adsorbed atomic F on Al-terminated RuAl(100) precovered with CH3 at 5.6 × 10¹⁴ cm⁻², slab area 1.07 × 10⁻¹⁴ cm² per cell by rev-vdW-DF2 (remark: this method missed its lab check on clean surfaces) -> E_ads (negative if bound) -5.54 eV, ΔE_ads relative to the clean surface (positive = weaker adsorption) 0.39 eV
AlMeCl2 adsorbed on amorphous HfO2 with 6.7 OH per nm², not dissociated, surface concentration 0.84E14 cm-2 by ωB97M-V//r2SCAN+rVV10 (remark: not checked against measurements; partly dissociated, with a bond stretched by over 18%; one small patch, and a learned potential made the glass; counts from the monomer, though the vapour can be largely dimers) -> adsorption energy E_ads (negative = exothermic) -2.77 eV
adsorbed CHCNH2 on Co(0001) by rev-vdW-DF2 (remark: this method missed its lab check) -> E_ads (negative if bound) -3.13 eV, formation energy w.r.t. CH4(g) + NH3(g) + H2(g) 1.97 eV
SiBr(CH3)3 adsorbed on Mo(110) by optB88-vdW//rev-vdW-DF2 (remark: the same calculation in rev-vdW-DF2 missed its lab check) -> E_ads (negative if bound) -0.88 eV, formation energy w.r.t. CH4(g) + SiH4(g) + HBr(g) + H2(g) -1.23 eV
MgCp2 adsorbed on bare AlN(10-10), not dissociated, surface concentration 1.08E14 cm-2 by r2SCAN+rVV10 (remark: not checked against measurements; partly dissociated, with a bond stretched by over 18%) -> adsorption energy E_ads (negative = exothermic) -3.49 eV
adsorbed BH3 on hydroxylated anatase-TiO2(001), 4.7 terminal OH/nm², not dissociated, surface concentration 0.78E14 cm-2 by ωB97M-V//r2SCAN+rVV10 (remark: not checked against measurements; the real surface's reconstruction is left out; counts from the monomer, though the vapour can be largely dimers; at best metastable, as a reacted form is lower in r2SCAN+rVV10) -> adsorption energy E_ads (negative = exothermic) -1.15 eV
N2 adsorbed on Al/Co-terminated CoAl(110) by r2SCAN+rVV10//rev-vdW-DF2 (remark: the same calculation in rev-vdW-DF2 missed its lab check; the slab's lower magnetic state isn't used) -> E_ads (negative if bound) -1.07 eV, reaction energy of formation from gaseous NH3 and gaseous H2 0.92 eV
adsorbed CF4 on Rh(111) by optB88-vdW//rev-vdW-DF2 (remark: the same calculation in rev-vdW-DF2 missed its lab check) -> E_ads (negative if bound) -0.23 eV, formation energy w.r.t. HF(g) + CH4(g) + H2(g) 2.23 eV